First-principles data

1. Ga3NAs2 [No. 156]: PBE density of states within about 0.2 eV of the Fermi level 0.090 states/eV per atom
2. GeSiO4 [No. 65], (100) slab, 9.2-Å-thick slab: MACE-MPA-0 (machine-learned potential) surface energy 1.20 J/m²
3. InGa2PAs2 [P3m1], Pb substituting for In, 1 in 4: r2SCAN calculated gap between filled and empty levels 0.000 eV
4. rock-salt HfN [No. 225], neutral missing N atom (VN), 32 atoms/cell: PBEsol density of states within about 0.4 eV of the Fermi level 0.320 states/eV per atom
5. CuRuTiHf [No. 99], (110) slab, 8.8-Å-thick slab: PBE (remark: doubtful: it includes the strain energy of another functional's geometry) surface energy 1.76 J/m²
6. ZrS3 [P21/m], Br substituting for S (site 3 of 3), under +2% of biaxial strain in the (001) plane, 1 in 24: rVV10 calculated widest gap near the Fermi level 0.224 eV, calculated gap between filled and empty levels 0.000 eV [observed: undoped ZrS3 (ZrSe3 type, P21/m): optical gap 2.2 eV (optical absorption)]
7. Re2SiGe [No. 4], (100) slab, 9.6-Å-thick slab: PBEsol work function 4.54 eV
8. SnFe3, (0001) film, thickness ~8 Å, Ga replacing the outermost Sn atoms: PBEsol net moment 1.69 μB per atom
9. SnCu3 [No. 194], (0001) slab, 6.4-Å-thick slab: PBEsol work function 4.64 eV
10. InTe [No. 160], sheet, 2-layer: PET-OMAD-S+D3(BJ) (machine-learned potential) cleavage energy 0.52 J/m²
11. Y2Si3N4O3 [No. 113]: PBE0@PBE calculated band gap 4.92 eV
12. Pb6S5Se [No. 12], (100) slab, 18.9-Å-thick slab: PBEsol mean distance to the nearest neighbour 2.844 Å, distance between the film's outermost nuclei 16.66 Å, shortest distance between two atoms 2.758 Å